According to PBEsol on HSE06 geometries, a substitutional Ge atom adjacent to a substitutional Zn atom in Si (charge -1, spin 1/2, about Cs symmetry, nucleus: Si with 3 Si at 2.33 to 2.36 Å and 1 Zn at 2.35 Å, 3.88 Å from the atom with the most spin, mean of 2 alike) (remark: sensitive to the k-mesh; the isotropic part lacks core polarization) has a ²⁹Si isotropic hyperfine coupling constant of -8.18 MHz and a ²⁹Si dipolar hyperfine coupling T (A∥ = a_iso + 2T) of -3.70 MHz.